formula, symmetry, case, method, remark, result
MgLa₃In₁₂, "P4/mmm, tetragonal", "neutral In-site vacancy (site 4 of 5), 32-atom simulation cell, with respect to the elemental phases", N12, doubtful: it includes the strain energy of another functional's geometry, defect formation energy 1.83 eV
ordered Sc₀.₃₇₅In₀.₃₇₅Ga₀.₂₅N, "C2/m, monoclinic", "neutral Ga on the In site (site 2 of 2), 48-atom simulation cell, with respect to the elemental phases", MACE-MPA-0 (machine-learned potential), -, defect formation energy -0.70 eV
V₇Mo₂(001) slab, "C2/m, monoclinic", t_film = 8.5 Å, PBEsol, -, mean density of states in a window of roughly ±0.2 eV centred on EF 1.412 states/eV per atom
ordered Zr₂Ge₀.₅Si₀.₅, "P4/mcc, tetragonal", "neutral Ge on the Si site, 24-atom simulation cell, with respect to the elemental phases", HSE06, doubtful: it includes the strain energy of another functional's geometry, defect formation energy 0.09 eV
LaBiO₂Te, "I4mm, tetragonal", -, HSE03, -, average electron effective mass 0.20 m0
ScHf₂Si₂, "P4/mbm, tetragonal", -, HSE06, -, calculated E_gap 0.00 eV
Pd₂CuAl, "I4/mmm, tetragonal", -, r2SCAN, -, a-axis lattice constant 4.028 angstrom; lattice parameter c 6.693 angstrom; theoretical density 9.279 g/cm³; average nearest-neighbour interatomic distance 2.618 angstrom; shortest nearest-neighbor distance 2.618 angstrom
Ti₇WC₆N₂, "Pm, monoclinic", "Mo-on-Ti substitution (site 1 of 7), 1 out of 14", r2SCAN, -, a-axis lattice constant 5.272 angstrom; b 3.046 angstrom; lattice parameter c 10.10 angstrom; average bond length at the dopant site (6 nearest neighbors) 2.169 angstrom; relative change in volume per atom 0.045 %
magnesium boronitride, "P4/mmm, tetragonal", -, r2SCAN, -, a-axis lattice constant 3.085 angstrom; lattice parameter c 7.839 angstrom
ordered GaP₀.₄As₀.₄Sb₀.₂(100) slab, "C2, monoclinic", t_film = 8.9 Å, TM, -, calculated minimum direct band gap 1.010 eV
HfPtAl, P-62m, "(10-10) surface, 18.4 Å film", r²SCAN+SOC, -, workfunction 4.07 eV
NaCoF₃, "Cmcm, orthorhombic", "Cl-on-F substitution (site 1 of 2), 1 out of 18", PBEsol, doubtful, ΔE_sub 2.37 eV
Pb6Se5Te, C2/m, -, HISS, doubtful, orientationally averaged effective hole mass (harmonic average) 0.131 m0
Sc₃ZnN, "Imma, orthorhombic", "neutral N-site vacancy, 30-atom simulation cell, with respect to the elemental phases", PET-OMat-S (machine-learned potential), -, defect formation energy 4.50 eV
Ir₄Cu(101) slab, "I4/m, tetragonal", t_film = 9.6 Å, r2SCAN, -, average nearest-neighbour interatomic distance 2.568 angstrom; extent of the slab's atomic coordinates along the surface normal 8.601 angstrom; shortest nearest-neighbor distance 2.490 angstrom
Pd5AuCu2, I4/mmm, "Ni substituting for Cu, 1 in 8", PBEsol, -, mean density of states in a window of roughly ±0.4 eV centred on EF 1.024 states/eV per atom; spin polarisation of the electronic states near the Fermi level -4.75 %; maximum spin magnetic moment on a single atom 0.370 μ_B
CoPtNi3, R3m, "(11-20) surface, 6.4 Å film", LDA, -, mean density of states in a window of roughly ±0.2 eV centred on EF 1.569 states/eV per atom; spin polarisation of the electronic states near the Fermi level -67.41 %; maximum spin magnetic moment on a single atom 1.912 μ_B
SiBiTe₃, "R3̄, rhombohedral", "isolated sheet, 1-layer", HSE06+D3, -, EA 3.73 eV
Ru₄CoNi₂, "Fmm2, orthorhombic", -, r2SCAN, -, a-axis lattice constant 3.723 angstrom; b 3.722 angstrom; lattice parameter c 24.98 angstrom; theoretical density 11.14 g/cm³; average nearest-neighbour interatomic distance 2.545 angstrom; mean separation ⟨d⟩ between ruthenium and its 8 closest neighbors 2.600 angstrom
YbPt₃, "Pm3̄m, cubic", "Co-on-Pt substitution, 1 out of 24", r2SCAN, 4f moments left out, mean density of states in a window of roughly ±0.4 eV centred on EF 0.716 states/eV per atom; spin polarisation of the electronic states near the Fermi level -7.99 %; net magnetic moment of the simulation cell (spin only) 3.545 μ_B; maximum spin magnetic moment on a single atom 2.243 μ_B
ZrIn₆, "Fm3̄m, cubic", "neutral H in an interstitial position, 28-site supercell, μ_In at the In-rich limit", MS-B86bl, doubtful: it includes the strain energy of another functional's geometry, defect formation energy 0.77 eV
Ga₅AlP₆, "Pmm2, orthorhombic", -, HSE06, -, calculated largest gap near EF 2.279 eV; calculated E_gap (HOMO-LUMO) 2.279 eV
KYO₂(112̄0) slab, "P6₃/mmc, hexagonal", t_film = 8.6 Å, TM, doubtful: it includes the strain energy of another functional's geometry, surface energy σ 1.27 J m⁻²
Hf₃Se₄(110) slab, "C2/m, monoclinic", t_film = 13.7 Å, PBEsol, -, mean density of states in a window of roughly ±0.2 eV centred on EF 0.542 states/eV per atom